Simulation summary

- stannite Ag₂CdGeSe₄(1 0 0) surface (space group I4̄2m, #121), 5.9 Å thick film: LDA conduction band minimum below the vacuum level 4.60 eV
- hexagonal Ga₂AlSb₃(101̄0) surface (space group P6₃mc, #186), 3.7 Å thick film: r²SCAN conduction band minimum below the vacuum level 3.67 eV
- monoclinic Sr₂SbSnP(0 1 0) surface (space group P2₁/m, #11), 17.6 Å thick film: GGA-PBEsol conduction band minimum below the vacuum level 3.52 eV
- wolframite-type MgMoO4 (space group P2/c), (010) surface, 17.1 Å film: GGA-PBEsol conduction band minimum below the vacuum level 4.16 eV
- monoclinic CaOBr (space group C2/m, #12), isolated sheet, 2L: r²SCAN conduction band minimum below the vacuum level 4.16 eV
- cubic Sr₂HgGe(1 1 0) surface (space group Fm3̄m, #225), 10.9 Å thick film: HSE conduction band minimum below the vacuum level 2.68 eV
- tetragonal SnGe₄(1 0 0) surface (space group I4₁/a, #88), H-passivated thin film, t = 9.2 Å: r²SCAN conduction band minimum below the vacuum level 3.22 eV
- orthorhombic Ag₂AlF₅(0 1 0) surface (space group Immm, #71), 14.0 Å thick film: AM05 conduction band minimum below the vacuum level 5.39 eV